Simulation summary

| compound | space group | functional | remark | formation energy [eV per atom] |
|---|---|---|---|---|
| Ni3B2 | Imma | DFT-PBEsol | - | -0.03 |
| Cu3W13 | Amm2 | DFT-PBEsol | - | 0.26 |
| Hf3NiCo2 | P-3m1 | DFT-r2SCAN | doubtful: it includes the strain energy of another functional's geometry | -0.41 |
| Hf2WV2Se10 | P-3m1 | DFT-HSE06 | doubtful: it includes the strain energy of another functional's geometry | -0.94 |
| HfCo4Ga3 | I4/mmm | DFT-PBEsol | - | -0.43 |
| ordered In0.5Ga0.5VO4 | P-1 | DFT (LDA) | doubtful: it includes the strain energy of another functional's geometry | -2.39 |
| Ga2Al4Sb3As3 | P3m1 | DFT-r2SCAN | - | -0.37 |
| CsMg2Hg2As3 | Pmmm | SevenNet-l3i5 (machine-learned potential) | - | -0.36 |
| Ba4AsTe2Br | I4/mmm | PET-OMAD-S+D3(BJ) (machine-learned potential) | - | -1.70 |
| Ti3S2Te4 | P3m1 | r2SCAN+D3(BJ) | - | -1.08 |
| GeRuSi | Pnma | DFT-r2SCAN | - | -0.24 |
| CoCrF6 | R-3 | DFT-PBEsol | - | -2.22 |
| Sc2ZrAs3 | I4/mmm | DFT-HSE06 | doubtful: it includes the strain energy of another functional's geometry | -1.52 |
| Be3ZnTe3S | Ima2 | DFT-HSE06 | - | -0.58 |
| Cs3OsS4 | I4/mmm | DFT-r2SCAN | - | -0.71 |
| Cd5Ir6Al | Immm | DFT-HSE06 | - | 0.03 |